First-principles data

According to HSE, KCeSeS (R3m) has a calculated least direct gap of 3.16 eV.

According to HSE, Mg3K2S4 (P2/c, No. 13) has a calculated least direct gap of 4.34 eV and a calculated band gap with spin-orbit coupling of 4.21 eV.

At the r2SCAN+rVV10 level, Tl2ZrSe3 (P21/m) shows a calculated least direct gap of 0.59 eV and a calculated band gap with spin-orbit coupling of 0.53 eV.

According to HSE, CoCaN (P4/mmm, No. 123) has a calculated least direct gap of 0.76 eV.